{"compound": "orthorhombic RaSrCo2O6", "space_group": "Amm2, no. 38", "method": "r²SCAN+U", "principal component of the electric field gradient at the cobalt site [×10²¹ V/m²]": -12.7, "EFG asymmetry (Co)": 0.91, "Co quadrupolar coupling magnitude [MHz]": 129, "Co NQR frequency ν_NQR (highest line) [MHz]": 25.3}